First-principles data

| Compound | Space group | Case | Method | Remark | Smallest-magnitude principal value of the HFC tensor A(¹³⁹La) [MHz] | Principal ¹³⁹La hyperfine coupling of second-largest magnitude [MHz] | Principal ¹³⁹La hyperfine coupling of largest magnitude [MHz] |
|---|---|---|---|---|---|---|---|
| hexagonal La2O3 | P-3m1 | Al on La's site next to Sr on La's site, charge 0, spin 1/2, about C1 symmetry, nucleus: La with 7 O at 2.36 to 2.78 Å, 2.71 Å from the atom with the most spin | hybrid DFT (HSE06) | a lower, rearranged state exists; the isotropic part lacks core polarization | -11.0 | -12.0 | -16.1 |